First-principles data

- MoPt in #123, (101) slab, 11.3 Å film: r2SCAN average DOS within approximately ±0.2 eV of the Fermi level 1.006 states/eV per atom
- Sr2Ag5Al3 in C222, Cd substituting for Ag (site 4 of 4), 1 in 15: HSE06 average DOS within approximately ±0.4 eV of the Fermi level 0.282 states/eV per atom
- Ag2TcBr6 in R-3: rVV10 average DOS within approximately ±0.2 eV of the Fermi level 1.072 states/eV per atom, shear modulus (VRH average) 10.56 GPa, VRH Young's modulus 27.98 GPa, elastic constant C$_{11}$ 50.27 GPa, elastic constant C$_{12}$ 28.61 GPa, elastic constant C$_{13}$ 15.19 GPa
- rhombohedral potassium metaniobate in #160: HSE06 computed largest eigenvalue gap in the neighborhood of the Fermi level 3.684 eV, computed E$_{gap}$ (HOMO-LUMO) 3.684 eV
- ordered CdS$_{0.5}$Se$_{0.5}$ in #6, copper substitutional on cadmium (CuCd) (site 1 of 6), 1 in 12: PBEsol (remark: doubtful) net spin magnetic moment per cell 0.489 μ_B, maximum spin magnetic moment on a single atom 0.143 μ_B
- ordered InAs$_{0.25}$Sb$_{0.75}$ in #121, neutral antimony-on-arsenic antisite defect (SbAs), 32-atom cell, from the pure elements: SG4 defect formation energy 0.27 eV
- ordered MoSe$_{0.5}$Te$_{1.5}$ in #1, phosphorus substitutional on selenium (PSe) (site 1 of 2), 1 in 4: MACE-MPA-0 (machine-learned potential) (remark: doubtful: it includes the strain energy of another functional's geometry) substitution energy E$_{sub}$ 0.97 eV
- CaPuO$_4$ in #166, (11$\bar{2}$0) slab, 7.7 Å film: HSE06 total magnetic moment per atom 0.33 μB per atom
- Rb2ZnAsH in P21/m, neutral H vacancy, 30-atom cell: r2SCAN average outward movement of the atoms coordinating the defect site -0.003 Å, largest host-atom relaxation distance 0.053 Å
- Sc$_4$Ru$_3$Si in #123: optB88-vdW (remark: doubtful: it includes the strain energy of another functional's geometry) ΔH$_f$ -0.67 eV per atom
- potassium dititanate in #12: r²SCAN+D3(BJ)-ATM (remark: doubtful: it includes the strain energy of another functional's geometry) ΔH$_f$ -2.94 eV per atom
- Bi2AsS2 in C2/m, (010) surface, 6.1 Å film: LDA (remark: doubtful: it includes the strain energy of another functional's geometry) surface energy 0.77 J/m²
- Si$_2$SO$_3$ in #5: HSE06 ΔH$_f$ -2.34 eV per atom
- orthorhombic chromium monoboride, (100) slab, 5.8 Å film: LDA (remark: doubtful: it includes the strain energy of another functional's geometry) surface energy 4.94 J/m²
- FeIrPt6 in I4/mmm: PET-OMat-S (machine-learned potential) (remark: without LO-TO splitting) ω$_{max}$(Γ) 209 cm^-1
- Mg2Ag3In in P-3m1: HSE06 average DOS within approximately ±0.2 eV of the Fermi level 0.207 states/eV per atom
- Mg2AuAl in Fmmm: optPBE-vdW computed band gap 0.00 eV
- Rb$_2$TiCl$_4$Br$_2$ in #139, (101) slab, 11.7 Å film: PBEsol conduction band minimum below the vacuum level 4.52 eV
- Ca2Pd2Bi in P4/mbm, (100) surface, 11.6 Å film: v2-sregTM work function φ 3.00 eV
- Tl$_2$HSBr, (100)-oriented film, about 12 Å thick (on the ordered crystal's own axes): HSEsol conduction band minimum below the vacuum level 2.82 eV
- Co$_2$PdNi$_6$ in #12, (001) slab, 7.1 Å film: PBEsol total magnetic moment per atom 0.91 μB per atom
- Hf$_2$TaSi$_2$, (100)-oriented film, about 14 Å thick (on the ordered crystal's own axes), with Nb for the outermost Hf: PBEsol work function φ 4.33 eV
- BaAgBiSe3 in P21/m: r2SCAN CBM effective mass 0.31 m₀
- In2ZrF6 in C2/m, (010) surface, 3.9 Å film: HSE06 computed minimum direct band gap 4.834 eV